First-principles data

DFT-r2SCAN gives MgMnPt₂ [I4/mmm, no. 139] a plasma frequency of 4.37 eV, a rms Fermi velocity of 7.68 ×10⁵ m/s, a resistivity times mean free path of 20.6 ×10⁻¹⁶ Ω m², a lowest plasma frequency of 3.98 eV, a highest plasma frequency of 5.06 eV and a resistivity times mean free path along best axis of 15.3 ×10⁻¹⁶ Ω m².
DFT-r2SCAN predicts that Ba3LaAg4 [P4/mmm] has a plasma frequency of 3.70 eV, a rms Fermi velocity of 4.15 ×10⁵ m/s, a resistivity times mean free path of 15.9 ×10⁻¹⁶ Ω m², a lowest plasma frequency of 3.59 eV, a highest plasma frequency of 3.75 eV and a resistivity times mean free path along best axis of 14.8 ×10⁻¹⁶ Ω m².